reduced-density amorphous InGaZnO4 (ρ = 5.53 g cm⁻³), In atom (bonded to 5 O; 2.63 Å from the defect) at interstitial H (charge +1; as a hydroxyl; nearest metals Zn at 2.5 Å, In at 2.6 Å, In at 2.6 Å, In at 2.7 Å and Ga at 2.9 Å) by LAK on r2SCAN geometries (remark: such values missed their lab check, which had only other elements; a learned potential made the glass) => ¹¹⁵In nuclear quadrupole coupling constant (C_Q) 338 MHz